DFT results

Pd₂Rh₂Cu [Cmcm] by SevenNet-0 (machine-learned potential) -> formation enthalpy 0.07 eV per atom
AlB₃N₂As₂ [P6̄m2] by rev-vdW-DF2 -> formation enthalpy 1.55 eV per atom
PbHg3STe3 [R3m] by DFT-PBEsol -> formation enthalpy -0.09 eV per atom
AlSnSb [P3̄m1] by BLYP -> formation enthalpy -0.17 eV per atom
Sn₂BiSbTe₅ [P1], ordered P1 structure with 33% unlike-atom pairs by DFT-PBEsol -> formation enthalpy -0.18 eV per atom
Al₃SbAs₂ [P3̄m1], ordered P3m1 structure with 33% unlike-atom pairs by SevenNet-0 (machine-learned potential) -> formation enthalpy -0.15 eV per atom
ordered La₃Ga₀.₇₅Al₀.₂₅ [P4/mmm] by DFT-PBEsol -> formation enthalpy -0.27 eV per atom
BaYAs [I4/mmm] by WC (remark: doubtful: it includes the strain energy of another functional's geometry) -> formation enthalpy -1.01 eV per atom
Ti2CoAl3 [R-3m] by DFT-HSE06 (remark: doubtful: it includes the strain energy of another functional's geometry) -> formation enthalpy -0.35 eV per atom
CuNi2In [I-4m2] by AM05 (remark: doubtful: it includes the strain energy of another functional's geometry) -> formation enthalpy 0.00 eV per atom
GaAl4B3P8 [Cm] by DFT-PBEsol -> formation enthalpy -0.26 eV per atom
In₈Al₂As₈BiSb [Pm] by DFT-r2SCAN -> formation enthalpy -0.35 eV per atom
CaRhFeGe2 [I-4m2] by DFT-PBEsol -> formation enthalpy -0.57 eV per atom
Ta₄AuC₂Bi [P6̄m2] by DFT-PBEsol -> formation enthalpy -0.32 eV per atom
LaPdCuCd [R3m] by DFT-PBEsol -> formation enthalpy -0.40 eV per atom
CaMgTl2Al [I-4m2] by DFT-PBEsol -> formation enthalpy -0.17 eV per atom